Simulation summary

Within RPA, on RPBE's structures, a (0001)-oriented surface of yttrium hafnium nitride (YHf2N3) (P-3m1, No. 164) (sites: 1) is found to have a hydrogen adsorption energy in the random phase approximation of -1.14 eV, a nitrogen adsorption energy in the random phase approximation of -0.45 eV and a RPA adsorption energy of H relative to that of N of -0.69 eV. Within DFT (r2SCAN), Nd2W3O12 (Pbcn) is found to have a volumetric mass density of 4.35 g/cc and an E_hull (compound itself excluded from the hull) of 53 meV/atom. Experiment gives Nd2W3O12 (C2/c) a density of 7030 kg/m³. Within r2SCAN+rVV10, the (110) surface of Be2TeSe (I-42d) is found to have a semi-local DFT electron affinity (EA) of 3.19 eV and a semilocal ionisation potential IP = E_vac − E_V of 5.74 eV. tantalum gallium nitride (Ta3Ga2N) (P4_132, No. 213) was studied in r2SCAN+rVV10, where its V/N equals 14 Å³ per atom. The (11-1) surface of InAl3N4 (Cm) was studied in DFT (r2SCAN), where its surface energy γ equals 1.9 J/m^2. barium bismuth niobium oxide (Ba2BiNbO6) (R-3, No. 148) (compare: mixture) was studied in BEEF-vdW, where its BEEF-vdW formation energy equals -2.519 eV per atom, its formation energy uncertainty from the BEEF-vdW ensemble equals 0.266 eV per atom, its uncertainty in the energy above the competing-phase mixture equals 28 meV/atom and its fraction of the ensemble in which it is lower in energy than the mixture of competing phases equals 24 %. A (20-21)-oriented surface of sodium copper sulfide (NaCu2S2) (P-3m1, No. 164) was studied in DFT (r2SCAN), where its work function φ equals 4.4 eV. Within DFT (r2SCAN), calcium nickel oxide (Ca4NiO6) (R-3c, No. 167) is found to have a clamped-ion permittivity ε_∞ computed with the r2SCAN functional of 4.99. La4Au3Ge (Pmm2) was studied in DFT (r2SCAN), where its volumetric mass density equals 9.09 g/cc, its E_hull (compound itself excluded from the hull) equals 32 meV/atom, its E_coh equals 4.62 eV per atom and its density of states at the Fermi level equals 0.77 per eV per atom. Within DFT (r2SCAN), a Br interstitial defect in intermetallic Ni2Sn (P6_3/mmc, No. 194) is found to have a V(host + one Br atom) − V(host) of 45.0 Å^3 and a total magnetic moment of the cell with one extra Br atom relative to the pristine cell of 0.00 Bohr magnetons. Within HSE06 with spin-orbit coupling where it matters, over all directions, dysprosium scandium niobium oxide (Dy2ScNbO7) (Imma, No. 74) (remark: without spin-orbit coupling) is found to have an electron effective mass of 1.04 m_0. The (110) surface of chalcopyrite LiInSe2 (I-42d) (atoms: as cut) was studied in r2SCAN+rVV10, where its semilocal ionisation potential IP = E_vac − E_V equals 5.57 eV and its semi-local DFT electron affinity (EA) equals 3.35 eV. Within hybrid DFT (HSE06), cesium hexafluorostannate (P-3m1, No. 164) is found to have a calculated minimum vertical gap between the valence and conduction bands of 8.05 eV and a calculated electronic band gap E_g with SOC included of 8.00 eV. Within a hydrogen-like model (on r2SCAN's band mass), an Ag interstitial defect in palladium(II) selenide (P4_2/mbc, No. 135) (remark: a hydrogen-like estimate) is found to have a donor level below the CBM of 0.01 eV and a depth of the defect's deepest level from the nearer band edge of 0.01 eV. sodium indium antimonide (Na3In2Sb3) (P2_1/m, No. 11) (non-spin-polarized) was studied in r2SCAN+rVV10, where its formation energy from the elements equals -0.4 eV per atom. yttrium cobalt gallium carbide (YCo2GaC) (Cmcm, No. 63) was studied in DFT (r2SCAN), where its shear modulus G equals 72 GPa and its modulus of elasticity equals 185 GPa. Within DFT (r2SCAN), a (21-34)-oriented surface of ordered In1.5Ga0.5O3 (R-3, No. 148) is found to have a surface energy γ of 1.3 J/m^2. A (110)-oriented surface of silver tetrathiophosphate (Pmn2_1, No. 31) was studied in r2SCAN+rVV10 (remark: perhaps lowered by a distortion), where its surface energy γ equals 0.3 J/m^2. titanium niobium carbide (TiNb3C4) (Cmmm, No. 65) was studied in DFT (r2SCAN), where its formation energy from the elements equals -0.7 eV per atom. Within r2SCAN+U, rhombohedral iron trifluoride is found to have a shear modulus G of 37 GPa and a modulus of elasticity of 75 GPa. rubidium vanadium oxide (Rb2V3O8) (P4bm, No. 100) was studied in DFT (r2SCAN) (remark: the magnetic order is undecided), where its net magnetization equals 0.1 μ_B/atom. Within DFT (r2SCAN), a (331)-oriented surface of Heusler Co2TiAl (Fm-3m, No. 225) is found to have a surface energy γ of 2.8 J/m^2. Within DFT (r2SCAN), intermetallic TiPtZn2 (F-43m, No. 216) is found to have a volumetric mass density of 10.67 g/cc, an E_hull (compound itself excluded from the hull) of 10 meV/atom, an E_coh of 3.93 eV per atom and a density of states at the Fermi level of 0.38 per eV per atom. The (110) surface of KScSe4 (P4/nbm) was studied in r2SCAN+rVV10, where its surface energy γ equals 0.5 J/m^2. Within DFT (r2SCAN), the (100) surface of Cd5TeS4 (I-4m2) is found to have a semi-local DFT electron affinity (EA) of 4.75 eV and a semilocal ionisation potential IP = E_vac − E_V of 5.64 eV. Within DFT (r2SCAN), a (10-1)-oriented surface of niobium vanadium carbide (Nb2VC3) (C2/m, No. 12) (slab: large) is found to have an E_ads(F) from r2SCAN of -1.302 eV. The (112) surface of CsTeF5 (Pbcm) was studied in r2SCAN+rVV10, where its surface energy γ equals 0.2 J/m^2. Within DFT (r2SCAN), ScHf2Ga3 (Imm2) is found to have an elongation ratio of the Wulff shape of 1.03, an equilibrium crystal shape (ECS) flatness of 1.17, a weighted surface energy γ̄ (Wulff shape) of 1.54 J/m^2, a nanoparticle formation energy (size 5 nm) of -0.365 eV per atom and a Wulff crystal sphericity of 0.89. Within a search for surface states (r2SCAN+rVV10), strontium lutetium copper sulfide (SrLuCuS3) (Cmcm, No. 63) (remark: may differ on a face or cut of like energy) is found to have a calculated in-gap extent of unoccupied surface states below the bulk CBM of 0.00 eV, a calculated band gap narrowing due to occupied surface states of 0.00 eV and a calculated total extent of surface states into the band gap of 0.00 eV. LaHfN2 (R-3m) was studied in DFT (r2SCAN), where its V/N equals 14 Å³ per atom. Within DFT (r2SCAN), RuAl15C8 (P3m1) is found to have a V/N of 13 Å³ per atom. L10 iron palladium (P4/mmm, No. 123) was studied in DFT (r2SCAN), where its formation energy from the elements equals -0.1 eV per atom.